Computed values

Q: What does B3LYP-D4/C-PCM give for the first saddle point for OH⁻-driven Ge-Si bond cleavage in GeH$_{2}$(OH)-SiH$_{3}$, a cluster model for SiGe, with the N(CH$_{3}$)$_{4}$⁺ cation, in aqueous solution (3 further explicit waters, etchant at 1 mol/L, its parts already together, associative path; at this point: Ge-O forms and H transfer)?
A: The r(Ge–Si_leaving) is 2.384 angstrom, the imaginary frequency magnitude is 817 1/cm, the internuclear distance of the nascent Ge–O bond is 2.646 angstrom and the attack angle relative to the bond to the leaving group is 76 °.